Computed values

1. K4OsO6 in R-3c: r²SCAN energy separation ΔE to the next valence band 0.00 eV